An O atom (neighbours Ga at 1.82 Å (which has 4 O), Ga at 1.86 Å (4 O), Zn at 1.98 Å (5 O); 3.28 Å from the defect) at an O vacancy (charge 0; the missing O was bonded to 2 In and 2 Zn; nearest metals In at 1.4 Å, Zn at 2.0 Å, Zn at 2.0 Å, Zn at 3.3 Å and Ga at 3.3 Å) in a-InGaZnO4 cooled at a rate of 270 × 10¹² K/s was studied in HSE06 on r2SCAN geometries (remark: such values missed their lab check; a learned potential made the glass; the structure isn't a minimum in HSE06; includes a lasting rearrangement of the glass), where its ¹⁷O quadrupole coupling constant (C_Q) equals 4.76 MHz and its EFG asymmetry parameter η equals 0.66.